First-principles data

Q: What does r2SCAN with half a core hole give for an O atom (neighbours Zn at 1.94 Å (which has 4 O), Zn at 1.95 Å (4 O), Zn at 2.06 Å (5 O), In at 2.51 Å (6 O); 3.32 Å from the defect) at an O vacancy (charge 0; the missing O was bonded to 2 In and 2 Zn; nearest metals In at 1.7 Å, Zn at 1.8 Å, In at 2.4 Å, Ga at 3.0 Å and Zn at 3.5 Å) in glassy InGaZnO4 (1 eV smearing, energy calibration from the experimental ZnO peak position) (remark: such values missed their lab check; a learned potential made the glass; includes a lasting rearrangement of the glass)?
A: The oxygen K-edge XAS onset (0.25 Mb cross-section threshold) is 531.27 eV, the absorption-weighted mean photon energy ⟨E⟩ at the O K edge from 528 to 548 eV is 538.37 eV, the E_peak (O K-edge XAS, peak 1 of 4) is 532.8 eV, the O K-edge absorption peak energy (2nd of 4 peaks) is 534.3 eV, the O K-edge XANES peak position (peak 3 of 4) is 536.8 eV and the energy of the 4th of 4 peaks in the oxygen K-edge X-ray absorption spectrum is 540.8 eV.